{"compound": "ordered Rb1.5Na0.5Te(010)", "space_group": "Ibam", "method": "DFT (r2SCAN)", "surface energy [J m-2]": 0.17}
{"compound": "inverse spinel NiFe2O4", "space_group": "Imma", "method": "DFT (r2SCAN)", "maximum local magnetic moment [μ_B]": 3.82, "saturation magnetic polarisation J_s [T]": 0.33, "energy gain of the FM state over the most stable alternative spin configuration [meV per magnetic atom]": -299, "expt.": "NiFe2O4 (inverse spinel, Fd-3m): ordered moment 4.73 μB (for Fe, octahedral B site, neutron diffraction); NiFe2O4 (spinel, Fd-3m): saturation magnetisation 0.336 T"}